First-principles data

formula, system, method, remark, result
InGaZnO4 with an amorphous structure, "In atom (neighbours O at 2.04, 2.08, 2.11, 2.14 and 2.19 Å; nearest metal Ga at 2.93 Å; 3.88 Å from the defect) at an O vacancy (charge +2; the missing O was bonded to 1 In and 2 Ga; nearest metals In at 2.1 Å, Ga at 2.6 Å, Ga at 2.7 Å, Ga at 2.8 Å and Zn at 3.0 Å)", DFT-r2SCAN, "such values missed their lab check, which had only other elements; a learned potential made the glass; includes a lasting rearrangement of the glass", ¹¹⁵In nuclear quadrupole coupling constant (C_Q) 318 MHz; quadrupolar asymmetry parameter ηQ 0.27
gaseous ZrClI, name: chloroiodozirconium, B2GP-PLYP-D3(BJ)//ωB97X-D3(BJ), "not checked against measurements; probably a little low, as the bonds to iodine come out too short", vertical electron affinity 1.38 eV
gas-phase protolysis Pt(CH3)2(cod) + HI → Pt(CH3)(cod)I + CH4, "cod: 1,5-cyclooctadiene", ωB97M-V//ωB97X-D3(BJ), this method missed its lab check on transition metals' reaction enthalpies, "ΔH_rxn at 298 K -153.3 kJ mol⁻¹; ΔrG(100 °C, 1 bar) -150.9 kJ mol⁻¹; ΔrG(200 °C, 1 bar) -149.7 kJ mol⁻¹; ΔrG(300 °C, 1 bar) -148.2 kJ mol⁻¹; ΔrG(400 °C, 1 bar) -146.5 kJ mol⁻¹"
gas-phase reaction WCl6 + SiH4 → WHCl5 + SiH3Cl, -, r²SCAN-D4//ωB97M-V, not checked against measurements, single-step enthalpy of the transition state relative to separated reactants at 298 K 107.4 kJ mol⁻¹
aqueous-phase ligand substitution [Ru(H2O)6]²⁺ + C3H2O4²⁻ → [Ru(C3H2O4)(H2O)4] + 2 H2O, "ligand, in any protonation state: malonate", ωB97M-V/SMD//B3LYP-D4 with no outer waters, this method missed its lab check; the method's mean absolute error on like measurements is 8.1 log units, log10 of the association constant at 25 °C 15.3; ΔG° of reaction at 25 °C -87.3 kJ mol⁻¹
gas-phase dissociative electron attachment e⁻ + SiH2(NEt2) → SiH(NEt2)⁻ + H, -, ωB97M-V//ωB97X-D3(BJ), not checked against measurements, thermochemical threshold at 0 K 2.03 eV
clean Ru(0001) surface, "C atom (in C4H9S; bonded to 3 H and C) of reacted BuSH (split into C4H9S (on Ru) and H (on Ru)), areal coverage of 0.99 per square nanometer", RPBE ΔSCF on r²SCAN+rVV10 geometries, "its lab check passed, but had no case like this; other products may be lower", "C 1s binding energy (referenced to the Fermi level, calibrated to one measured line) 284.59 eV"
O-deficient site (V_O) with added F close to the a-Al2O3/a-InGaZnO4 interface, "depth in a-Al2O3 = 5.1 Å, relative to interface 2", DFT-HSE06, one site in one model; includes a wider rearrangement of the stack; a lower structure may be missing; not checked against measurements, "energy of reaction for passivation, atoms referenced to F2 molecules, Fermi energy at midgap of a-InGaZnO4 (negative = exothermic) -2.32 eV; DFT reaction energy of HF passivation with 1/2 H2 by-product, EF at mid-gap in amorphous InGaZnO4 (negative values exothermic) 0.58 eV"